rev-vdW-DF2 predicts that the dissociation of adsorbed AlH(CH3)2 into adsorbed AlH(CH3) and CH3 on Cl-precovered, Al-terminated θ-CuAl2(001) (9.6 Cl/nm²) (cell cross-section 1.46 nm^2) (remark: the layer has a lower arrangement that the search missed; the barrier may be too high, as the path starts above the reactants' lowest state; the surface itself rearranges; the layer rearranges into a higher form than its reference, and a lower one may exist; may include a further rebuilding of the surface) has an Al-C separation at the saddle point for the dissociating bond of 2.54 angstrom, a ν_imag of the transition state (magnitude, slab frozen) of 9 cm^-1, a net Bader charge of the adsorbate at the transition state of 0.10 e and a change in forward activation energy on including zero-point energy of 0.04 eV.
rev-vdW-DF2 predicts that the reaction Al(CH3)2Cl* → Al(CH3)Cl* + CH3* on Al/Sc-terminated Al3Sc(111) precovered with 5.2 I per nm² (cell cross-section 1.16 nm^2) (remark: the layer rearranges into a higher form than its reference, and a lower one may exist) has an Al-C separation at the saddle point for the dissociating bond of 2.99 angstrom, a ν_imag of the transition state (magnitude, slab frozen) of 79 cm^-1, a net Bader charge of the adsorbate at the transition state of -0.98 e and a change in forward activation energy on including zero-point energy of -0.01 eV.
rev-vdW-DF2 gives the reaction Al(C2H5)(Cp)* → Al(Cp)* + C2H5* on Al/Cu-terminated η2-CuAl(001) (axes b < c < a) an Al-C separation at the saddle point for the dissociating bond of 2.67 angstrom, a ν_imag of the transition state (magnitude, slab frozen) of 49 cm^-1, a net Bader charge of the adsorbate at the transition state of -0.71 e and a change in forward activation energy on including zero-point energy of 0.02 eV.
rev-vdW-DF2 predicts that the reaction Al(CH3)2Cl* → Al(CH3)Cl* + CH3* on Al-terminated γ-TiAl(110) precovered with 8.8 CH3 per nm² (cell cross-section 1.37 nm^2) (remark: the layer has a lower arrangement that the search missed; the barrier may be too high, as the path starts above the reactants' lowest state; the saddle has no imaginary mode on a rigid slab; the surface itself rearranges; counts from the reactant's rearranged layer; the top may be too high, as its layer is in a higher form than the reactant's; the search may have missed a lower arrangement of the layer; may include a further rebuilding of the surface; the layer is metastable; DFT didn't follow the whole path) has an Al-C separation at the saddle point for the dissociating bond of 2.61 angstrom, a net Bader charge of the adsorbate at the transition state of -1.25 e and a change in forward activation energy on including zero-point energy of 0.00 eV.
rev-vdW-DF2 predicts that the elementary step Al(CH3)3* ⟶ Al(CH3)2* + CH3* on Al3Ta(110) (Al termination) precovered with 3.6 N(CH3)2/nm² (cell cross-section 1.4 nm^2) (remark: the saddle has no imaginary mode on a rigid slab; the layer rearranges into a higher form than its reference, and a lower one may exist; the barrier may be too low, as DFT didn't follow the whole path; the saddle is mainly another motion than the bond's breaking) has an Al-C separation at the saddle point for the dissociating bond of 3.38 angstrom, a net Bader charge of the adsorbate at the transition state of -0.88 e and a change in forward activation energy on including zero-point energy of 0.01 eV.
rev-vdW-DF2 gives the bond scission of adsorbed Al(CH3)3 that gives Al(CH3)2* and CH3* on the Al-terminated (100) surface of NiAl (remark: it probably has a faster way to split; an earlier saddle may be higher) an Al-C separation at the saddle point for the dissociating bond of 3.02 angstrom, a ν_imag of the transition state (magnitude, slab frozen) of 37 cm^-1, a net Bader charge of the adsorbate at the transition state of -1.41 e and a change in forward activation energy on including zero-point energy of -0.01 eV.
rev-vdW-DF2 predicts that the reaction Al(C2H5)2(acac)* → Al(C2H5)(acac)* + C2H5* on Al-terminated Ni2Al3(10-11) (acac: acetylacetonate) has an Al-C separation at the saddle point for the dissociating bond of 2.11 angstrom, a ν_imag of the transition state (magnitude, slab frozen) of 24 cm^-1, a net Bader charge of the adsorbate at the transition state of -1.88 e and a change in forward activation energy on including zero-point energy of 0.01 eV.